First-principles data

CaEu₂B₂O₆ [C2/m, #12]
functional: r2SCAN
formation energy: -3.06 eV per atom

Rb3Pa2H2O5 [I4/mmm]
functional: r2SCAN
formation energy: -2.40 eV per atom

La₄GeAs₂ [I-42d, #122]
functional: r²SCAN+rVV10
formation energy: -1.36 eV per atom

UFeBr₆ [C2/m, #12]
functional: r²SCAN+U+rVV10
formation energy: -1.27 eV per atom

Ni₂AgSe₃ [P-3m1, #164]
functional: r2SCAN
formation energy: -0.28 eV per atom

GaNi₈ [I4/mmm, #139]
functional: r2SCAN
formation energy: -0.10 eV per atom

Sn₂AgCa [P4/mmm, #123]
functional: r2SCAN
formation energy: -0.31 eV per atom

Zn₃Pd₂Ba [Cmcm, #63]
functional: r2SCAN
formation energy: -0.53 eV per atom